compound & functional & valence offset (film less substrate) [eV] & conduction offset (film less substrate) [eV] \\
\hline
orthorhombic AlGaN2 (010) [wurtzite (10-10)]/orthorhombic GeS (100) heterojunction & r2SCAN+rVV10 with HSE06 band edges & -1.61 & 1.09 \\
P-43m Cu3NbSe4(110) on P42/mnm SnO2(100) & r2SCAN+rVV10 with HSE06 band edges & 2.75 & 2.05 \\
P3121 AlPO4(0001) on R-3 ZnPtF6(01-12), fit 2 & r2SCAN+rVV10 with HSE06 band edges & 1.63 & 5.21 \\
cubic CaS (100)/cubic BeSe (110) heterojunction & r2SCAN+rVV10 with HSE06 band edges & 0.0221 & 0.0819 \\
cation-ordered rock-salt Li3NbO4 (100)/B1 KF (100) heterojunction & r2SCAN+rVV10 with HSE06 band edges & 1.89 & -1.03 \\
hexagonal BeO (0001)A/rhombohedral LaAlO3 (10-11) heterojunction, coincidence cell 2 & r2SCAN+rVV10 with HSE06 band edges & -3.88 & 0.472 \\
orthorhombic Li2PdO2 (001)/tetragonal BaTe2 (100) heterojunction & r2SCAN+rVV10 with HSE06 band edges & -1.91 & 0.259 \\
cubic GaSb (110)/cubic Cu3TaS4 (110) heterojunction & r2SCAN+rVV10 with HSE06 band edges & 1.21 & -1.02 \\
P21/c HfO2(11-1) on Pn-3m SiC2N4(100) & r2SCAN+rVV10 with HSE06 band edges & -0.774 & -0.672 \\
rhombohedral MoS2 (0001)/orthorhombic Zn2SnO4 (101) [spinel (111)] heterojunction & r2SCAN+rVV10 with HSE06 band edges & 0.245 & -1.16 \\
Pnma Sr3SiO(100) on R-3c GaF3(10-14) & r2SCAN+rVV10 with HSE06 band edges & 7.82 & 0.746 \\
tetragonal Bi2OS2 (001)/hexagonal MoSe2 (0001) heterojunction & r2SCAN+rVV10 with HSE06 band edges & -0.136 & -0.598 \\
tetragonal Zn3P2 (100)/cubic AlP (110) heterojunction & r2SCAN+rVV10 with HSE06 band edges & 1.15 & 0.0610 \\
monoclinic Nb2O5 (100)/orthorhombic AlInN2 (010) [wurtzite (10-10)] heterojunction & r2SCAN+rVV10 with HSE06 band edges & -1.40 & 0.193 \\
tetragonal TeO2 (101)/orthorhombic BeSiN2 (010) heterojunction & r2SCAN+rVV10 with HSE06 band edges & -1.04 & -3.42 \\
cubic La2Hf2O7 (110)/tetragonal CdZnTe2 (100) [zincblende (110)] heterojunction & r2SCAN+rVV10 with HSE06 band edges & -2.52 & 1.85 \\
trigonal CaMg2Bi2 (0001)/cubic Ge (111) heterojunction & r2SCAN+rVV10 with HSE06 band edges & 0.404 & 0.303 \\
I4/mmm Ca4P2O(001) on P21/m HfSe3(001) & r2SCAN+rVV10 with HSE06 band edges & 0.122 & 1.33 \\
inverse perovskite K3AuO (110)/rhombohedral Sb2Te3 (0001) heterojunction & r2SCAN+rVV10 with HSE06 band edges & -0.0452 & 1.15 \\
P-3m1 ZrS2(0001) on Fm-3m SrO(100) & r2SCAN+rVV10 with HSE06 band edges & -0.272 & -3.38 \\
orthorhombic CaNb2O4 (010)/cubic Rb2Te (111) heterojunction & r2SCAN+rVV10 with HSE06 band edges & 2.15 & 1.73 \\
orthorhombic InGaN2 (100) [wurtzite (11-20)]/cubic ZnAl2O4 (100) heterojunction & r2SCAN+rVV10 with HSE06 band edges & 1.75 & -2.69 \\
orthorhombic NiFe2O4 (010) [spinel (110)]/tetragonal BaTiO3 (110) heterojunction, coincidence cell 2 & r2SCAN+rVV10 with HSE06 band edges & 0.957 & 0.186 \\
Pm-3m SrZrO3(110) on Pm-3m BaSnO3(110), fit 3 & r2SCAN+rVV10 with HSE06 band edges & 0.268 & 2.53 \\